Simulation summary

MnFe6Ga [P-6m2] | PET-OMat-S (machine-learned potential) | bulk modulus B 152 GPa
V4MoMn5 [P4/mmm] | PBEsol | bulk modulus B 269 GPa
tetragonal MnFeNi6 [P4/mmm, #123] | r2SCAN | bulk modulus B 201 GPa
monoclinic Zr2NiSi2 [C2/m, #12] | PBEsol | bulk modulus B 167 GPa
orthorhombic LaCoIr [Imma, #74] | MACE-MPA-0 (machine-learned potential) | bulk modulus B 131 GPa
tetragonal Y2TaBiO8 [I-4m2, #119] | MACE-MPA-0 (machine-learned potential) | bulk modulus B 116 GPa
orthorhombic Hf2NiC [Cmcm, #63] | PET-OMat-S (machine-learned potential) | bulk modulus B 179 GPa
hexagonal HfMoAs [P-62m, #189] | PBEsol | bulk modulus B 201 GPa
orthorhombic Ti2GaSi3 [Amm2, #38] | PET-OMAD-S (machine-learned potential) | bulk modulus B 127 GPa
TiNbCo2Cu [Pmc21] | r2SCAN | bulk modulus B 186 GPa
tetragonal Ni5Pt3Si4 [I-42m, #121] | HSE06 | bulk modulus B 199 GPa
orthorhombic RbAu2PSe4 [I222, #23] | PET-OMAD-S (machine-learned potential) | bulk modulus B 19 GPa
cubic Cs2KRhCl6 [Fm-3m, #225] | MACE-MPA-0 (machine-learned potential) | bulk modulus B 15 GPa
rhombohedral Sn2SO3 [R-3m, #166] | r2SCAN | bulk modulus B 85 GPa
monoclinic Mg2Au2Ag3 [C2/m, #12] | EAM (force field) | bulk modulus B 84 GPa
tetragonal Ti2Mo2Rh [I4/mmm, #139] | PBEsol | bulk modulus B 218 GPa
tetragonal ZrRu2Ge2 [I4/mmm, #139] | r2SCAN | bulk modulus B 182 GPa
monoclinic Ba3Sr3BiSb2Cl3 [Cm, #8] | PBEsol | bulk modulus B 22 GPa
hexagonal Y3MnAl3SiGe [P-6, #174] | MACE-MPA-0 (machine-learned potential) | bulk modulus B 78 GPa
monoclinic La2C2N4ClF [Pm, #6] | optPBE-vdW | bulk modulus B 75 GPa
monoclinic ordered Ag2Al0.5Ga0.5BS4 [C2, #5] | PET-OMAD-S (machine-learned potential) | bulk modulus B 83 GPa
cubic Ti6CSb2 [Fm-3m, #225] | PBEsol | bulk modulus B 144 GPa
orthorhombic NaRaAgAs2 [F222, #22] | PBEsol | bulk modulus B 47 GPa
cubic BaMnIn3 [Pm-3m, #221] | PBEsol | bulk modulus B 54 GPa
hexagonal Zr2TiN [P63/mmc, #194] | PBEsol | bulk modulus B 141 GPa
FeCoB2 [Amm2] | PBEsol | bulk modulus B 314 GPa
tetragonal Hf2CrRh [P4/mmm, #123] | PBEsol | bulk modulus B 172 GPa
cubic La6C2BiSb [Fm-3m, #225] | PBEsol | bulk modulus B 68 GPa
monoclinic HfTa5Ir10 [P2/m, #10] | SevenNet-0 (machine-learned potential) | bulk modulus B 282 GPa
tetragonal CaMnAsH [P4/nmm, #129] | SevenNet-l3i5 (machine-learned potential) | bulk modulus B 36 GPa
monoclinic Mn3Co2 [C2/c, #15] | MEAM (force field) | bulk modulus B 167 GPa
tetragonal Ta2VFe [P4/mmm, #123] | PET-OMat-S (machine-learned potential) | bulk modulus B 194 GPa